{"formula": "free pair of neutral sulfur and yttrium atoms", "case": "lowest-energy state found, zero impact parameter, as a function of c.m. collision energy", "xc": "scalar-relativistic CCSD(T)", "remark": "not checked against measurements", "internuclear separation at closest approach for E = 1 eV [Å]": 1.741, "internuclear separation at closest approach for E = 3 eV [Å]": 1.684, "internuclear separation at closest approach for E = 10 eV [Å]": 1.545, "internuclear separation at closest approach for E = 30 eV [Å]": 1.328, "internuclear separation at closest approach for E = 100 eV [Å]": 1.046, "internuclear separation at closest approach for E = 300 eV [Å]": 0.784}
{"formula": "interstitial H in amorphous In-Ga-Zn oxide (In:Ga:Zn = 3:2:1)", "case": "174-atom sample no. 5", "xc": "DD-PBE0", "remark": "a learned potential made the glass; not checked against measurements", "depth of the (+1/-1) level below the conduction band edge with each charge state at its most stable site and only the hydride counted at -1 [eV]": -0.58, "E_CBM − ε(+1/-1), each charge state in its own ground-state site [eV]": -0.15}
{"formula": "gas-phase reaction TiI4 + H2 → TiHI3 + HI", "xc": "PBE0-D3(BJ)", "remark": "not checked against measurements", "reaction enthalpy ΔHr at T = 298 K [kJ/mol]": 165.5, "molar reaction entropy Δ_rS_m at 298 K and 1 bar [J/(mol K)]": 51}
{"formula": "CH3C(CH2)CH2(ads) → CH3C(CH)CH2(ads) + H(ads) on the W(110) surface", "xc": "rev-vdW-DF2", "r(C···H) of the scissile bond in the transition structure [Å]": 1.74, "rigid-slab imaginary frequency at the first-order saddle point, given as a positive number [cm⁻¹]": 701, "Bader charge on the adsorbate in the transition state (net) [e]": -1.15, "ZPE correction to Ea,fwd [eV]": -0.14}
{"formula": "hydrolysis of the Si-Si bond in SiH(SiH3)(OH)-SiH3 (a cluster model of silicon) in aqueous solution", "case": "associative mechanism, in pure water, 3 extra water molecules treated explicitly", "xc": "LC-ωPBE-D3(BJ)/SMD//B3LYP-D4", "remark": "this method missed its lab check; the change with temperature is unreliable", "log10(k_Eyring/s⁻¹) per bond at 80 °C in pure water": -5.5, "log10(k_Eyring/s⁻¹) per bond at 160 °C in pure water": -3.6}
{"formula": "gaseous AsOF2", "case": "name: difluorooxoarsenic", "xc": "ωB97M-V//ωB97X-D3(BJ)", "remark": "spin-contaminated", "cation energy change on optimisation from the neutral molecule's geometry [eV]": -1.07}
{"formula": "an O vacancy near the interface of amorphous Al2O3 on amorphous InGaZn4O7", "case": "0.2 Å into the amorphous Al2O3 from interface 1, at a site bonded to 1 Al + 1 Ga + 2 Zn", "xc": "HSE06", "remark": "one site in one model", "total spin magnetisation in charge state +2 [Bohr magnetons]": 0.00, "shortest Ga–Zn separation across the vacancy, charge state +2 [Å]": 3.16}
{"formula": "gaseous WH2F", "case": "name: fluorodihydridotungsten", "xc": "B2GP-PLYP-D3(BJ)//ωB97X-D3(BJ)", "remark": "not checked against measurements", "vertical ionization energy [eV]": 8.67, "adiabatic ionization energy (AIE) [eV]": 8.46, "EA_vert [eV]": 0.51, "EA_ad [eV]": 0.97, "anion vertical detachment energy [eV]": 1.66}
{"formula": "gaseous TaI3⁻", "case": "quartet, anion of: tantalum triiodide", "xc": "ωB97X-D3(BJ)", "Hirshfeld charge on Ta [e]": -0.01, "Hirshfeld partial charge on each iodine atom [e]": -0.33, "spin population (Hirshfeld) of the tantalum atom": 2.62, "Hirshfeld atomic spin population of each I": 0.13}
{"formula": "amorphous SiO2 with 4.1 OH per nm²", "case": "reaction O-H* + Hf(NO3)4 → O-Hf(NO3)3* + HNO3 at a full inhibitor layer of bis(dimethylamino)dimethylsilane (bound by SiMe2(NMe2)2 + H* → SiC4H12N* + C2H7N; 2.1 per nm²), 1.45 nm² cell", "xc": "r2SCAN+rVV10", "remark": "not checked against measurements; from a constrained structure, not a true saddle; one patch of a glass that a learned potential made; the slab has a lower form", "energy of the transition state with respect to the separated reactants [eV]": 0.13, "surface reaction barrier starting from the adsorbed state [eV]": 0.68, "ΔETS = ETS(with inhibitor) − ETS(without inhibitor), best site on each surface [eV]": 0.62}
{"formula": "VCl4", "sg": "P2_1/c", "xc": "optB88-vdW//rev-vdW-DF2", "remark": "not checked against measurements; open d shells are described poorly without a U", "ΔGf(200 °C) from V(s) and Cl2(g, 1 bar), harmonic approximation [eV/atom]": -1.099, "ΔGf(300 °C) from V(s) and Cl2(g, 1 bar), harmonic approximation [eV/atom]": -1.045, "ΔGf(400 °C) from V(s) and Cl2(g, 1 bar), harmonic approximation [eV/atom]": -0.992}
{"formula": "aqueous cleavage of the Sn-O bond of Sn(CH3)(OH)2-OSn(OH)2CH3 (a cluster model of a tin-oxo resist) by oxalic acid", "case": "3 added explicit waters, c(etchant) = 1 mol/L, via initial addition of the new group to the metal", "xc": "PBE0-D3(BJ)/SMD//B3LYP-D4", "remark": "this method missed its lab check; the metal has fewer neighbors than in many solids, so may react far more easily than its film; the metal may hold too few waters; ωB97M-V's barriers on metals are below measured ones; forms with a further bridge, which can be much lower, were left out", "largest free energy barrier at 25 °C measured from the reactants or any preceding minimum [kJ/mol]": 34.4, "log10 of the pseudo-first-order Eyring rate constant per bond in s⁻¹ at 25 °C and 1 mol/L etchant": 6.8}
{"formula": "RhAl", "sg": "Pm-3m", "case": "unsupported (100) film with a thickness of 1.04 nm, made, 7 atomic layers thick, Al-terminated top and bottom, current in the [010] direction at 300 K, site-projected within atomic spheres", "xc": "r2SCAN", "remark": "the relaxation wasn't fully converged; magnetic here, unlike the bulk, perhaps spuriously; functionals differ widely on its moments", "fraction of the ballistic conductance carried by layer 1 from the top (Al) [%]": 7.7, "fraction of the ballistic conductance carried by layer 2 from the top (Rh) [%]": 31.5, "fraction of the ballistic conductance carried by layer 3 from the top (Al) [%]": 2.0, "fraction of the ballistic conductance carried by layer 4 from the top (Rh) [%]": 17.5}
{"formula": "Si in place of one Ru atom 4.2 Å below the Ru(0001) surface", "xc": "RPBE on rescaled rev-vdW-DF2 geometries", "remark": "the same calculation in rev-vdW-DF2 missed its lab check on pure metals", "formation energy of substitutional Si on the Ru site (referenced to the elemental solids) [eV]": -0.34}
{"formula": "reaction Ir(EtCp)(chd)(g) + 9/2 CH3CH2OH(g) → Ir(s) + 9/2 CH3CHO(g) + 13/2 C2H4(g)", "case": "chd: 1,3-cyclohexadiene", "xc": "CCSD(T) with measured sublimation enthalpies", "ΔHr at 298 K [eV]": 4.94}
{"formula": "OH-terminated α-Al2O3(0001) with a bridging-OH coverage of 15.3 per nm²", "case": "reaction O-H* + O-HfCl3* → (O)2HfCl2* + HCl (later ligand exchange; following O-H* + HfCl4 → O-HfCl3* + HCl; the grafted Hf is bonded to one O and two OH of the surface), lateral cell area of 1.37 nm²", "xc": "transition-state theory on r2SCAN+rVV10", "remark": "this method missed its lab check on barriers; a lower path may exist; the products lie above the transition state", "log10(k/s⁻¹) at 100 °C": -9.9, "log10(k/s⁻¹) at 200 °C": -5.1, "log10(k/s⁻¹) at 300 °C": -2.0, "log10(k/s⁻¹) at 400 °C": 0.2}
{"formula": "transition state in the aqueous cleavage of the In-O bond of In(OH)2(H2O)-OSi(OH)3 (a cluster model of a silicate of In) by acid hydrolysis with H3O⁺", "case": "3 further explicit waters, etchant at 1 mol/L, hydrolysis; at this point: In-O breaks", "xc": "ωB97M-V/SMD//B3LYP-D4", "WBI of the In–O bond to the leaving group": 0.11, "partial charge on the central In from IAO population analysis [e]": 1.62, "leaving-oxygen IAO charge [e]": -0.89}
{"formula": "Ga vacancy near the interface of Al2O3 on GaN(0001)", "case": "4.2 Å deep in GaN from interface 2, the N-polar (000-1) face of GaN in contact with Al2O3, 4-fold N coordinated", "xc": "TASK", "remark": "one site in one model; the defect moves or rebonds away from this site; includes a wider rearrangement of the stack; not converged with the cell's size; the same calculation in HSE06 missed its lab check", "ε(+3/0) − E_VBM, GaN [eV]": 0.33}
{"formula": "Si–O bond scission in aqueous Si(OH)2F-OSi(OH)3, a molecular model of SiO2, by H2O with the aid of NH3", "case": "3 additional explicit water molecules, 1 M etchant, associative mechanism", "xc": "ωB97M-V/SMD//B3LYP-D4", "remark": "this method missed its lab check", "electronic energy of the entrance-channel complex relative to the separated-reactant asymptote [kJ/mol]": -86.2, "electronic energy of the first transition state (Si-O bond formation) relative to the separated reactants [kJ/mol]": -53.6, "electronic energy of intermediate 1 (adduct) referenced to the infinitely separated reactants [kJ/mol]": -56.7, "electronic energy of the second saddle point (2 H transferred) relative to the separated-reactant asymptote [kJ/mol]": -45.5, "electronic energy of the second intermediate (adduct) relative to the isolated reactants [kJ/mol]": -92.7, "electronic energy of the third transition state (Si–O bond breaking) with respect to the separated reactants [kJ/mol]": -53.5}
{"formula": "gaseous VMe4", "xc": "PBE0-D3(BJ)", "coordination bond length V-C, central atom to ligand [Å]": 2.007, "IAO atomic charge at the V centre [e]": 1.34, "net Bader charge on the V center [e]": 1.74}
{"formula": "reaction Ni(iPr-dad)2(g) + 2 SiH2Cl2(g) → NiSi(s) + SiCl2(g) + 2 CH3CN(g) + 5 C2H2(g) + 2 HCN(g) + 8 H2(g) + 2 HCl(g)", "case": "iPr-dad: 1,4-diisopropyl-1,4-diazabutadiene", "xc": "ωB97M(2) with measured sublimation enthalpies and rev-vdW-DF2's formation energy of the solid", "remark": "the same calculation in ωB97M-V missed its lab check", "ΔHr at 298 K [eV]": 18.62}
{"formula": "InGaZnO4 (amorphous, low density, 4.75 g/cm³)", "case": "In atom (with a share of the trapped electrons; neighbours O at 2.15 and 2.28 Å; nearest metal In at 3.42 Å; 3.87 Å from the defect) at an O vacancy holding one H (charge -1; as H on metal; the missing O was bonded to 1 Ga and 2 Zn; nearest metals Ga at 1.8 Å, Zn at 2.3 Å, Zn at 2.7 Å, In at 3.1 Å and Ga at 3.8 Å)", "xc": "r2SCAN", "remark": "a learned potential made the glass; metals trap two of the electrons, and in HSE06 such forms are almost never as stable as charge +1", "change in atomic-sphere s occupancy Δns (same atom, with the defect minus without)": 0.40}
{"formula": "rock-salt-structured MgO with Mg-site Ba substitution (2 in 16 f.u.)", "case": "one quasi-random cell, stress-free, space group Fmm2, pseudocubic axes a ≤ b ≤ c", "xc": "r2SCAN+rVV10", "remark": "not checked against measurements; the rock-salt cell is partly reconstructed; includes local shifts around the defects", "average polar displacement of Mg along a [Å]": 0.000, "mean polar off-centring of magnesium along the b axis [Å]": 0.224, "mean Mg polar displacement along the c axis [Å]": 0.224, "ionic polarization calculated from formal charges [μC cm⁻²]": 48.3}
{"formula": "the gas-phase dissociative ionization e⁻ + AlCl2(OtBu) → AlCl2 + OtBu⁺ (rearranged) + 2 e⁻", "xc": "r2SCAN-D4//ωB97X-D3(BJ)", "remark": "not checked against measurements", "thermodynamic threshold energy at 0 K [eV]": 10.59}